DFT results

Task: estimate the GAM result for a (100) slab of Ag2BaInMg in I-4m2 (6.8 Å film) (remark: doubtful).
Answer: density of states within about 0.2 eV of the Fermi energy 0.516 states/eV per atom

Q: What does PBEsol give for a neutral vacancy on the gold sublattice in AuNb2Ru2 in P4/mbm (30-atom cell)?
A: The density of states within about 0.4 eV of the Fermi energy is 0.697 states/eV per atom.

Task: estimate the r2SCAN+rVV10 result for Fe2Ni3Pt5 in P4/mmm.
Answer: density of states within about 0.4 eV of the Fermi energy 0.902 states/eV per atom, spin polarisation near the Fermi level -61.16 % and largest single-site spin moment (m_max) 3.297 Bohr magnetons

Task: estimate the LDA result for a (010) slab of AgInSTe in Cc (4.3 Å film).
Answer: ionisation energy 5.86 eV

Task: estimate the OFR2 result for cadmium replacing silver (5-fold site) in Ag3Al4InLa2 in P-4m2 (1 in 12) (remark: doubtful: it includes the strain energy of another functional's geometry).
Answer: substitutional energy 0.20 eV

Task: estimate the r2SCAN+D3(BJ)-ATM result for neutral interstitial nitrogen in Ge2Rh4Zn in P4/mmm (28-atom cell).
Answer: density of states within about 0.4 eV of the Fermi energy 0.286 states/eV per atom

Q: What does MACE-MPA-0 (machine-learned potential) give for BaCa2In2Mg2 in R-3m?
A: The second-order elastic constant C44 is 18.39 GPa, the Poisson's ratio (Voigt–Reuss–Hill average) is 0.219, the polycrystalline P-wave velocity is 3.671 km s⁻¹, the transverse wave speed cT in a polycrystalline solid is 2.202 km s⁻¹ and the Debye temperature (elastic) is 226.7 K.

Q: What does r2SCAN give for the (100) surface of BiGaO3 in Pnma (8.4 Å film)?
A: The ionisation energy is 5.78 eV.

Task: estimate the r2SCAN result for a (010) slab of Mg3S2Se in Cc (12.2 Å film).
Answer: electron affinity 2.92 eV

Q: What does r2SCAN+SOC give for a (10-11) slab of hexalithium uranate in R-3m (5.2 Å film)?
A: The ionisation energy is 4.67 eV.

Q: What does PBE0 give for a neutral vacancy on the silicon sublattice in MgO7Si2Zr in C2 (33-atom cell)?
A: The calculated ε(lowest unoccupied) − ε(highest occupied) is 3.270 eV, the total spin moment ms of the cell is 4 Bohr magnetons and the largest single-site spin moment (m_max) is 0.749 Bohr magnetons.

Task: estimate the vdW-DF3-opt2 result for the (100) surface of Pd3Au3Cu2 in Immm (5.9 Å film).
Answer: work function φ 5.35 eV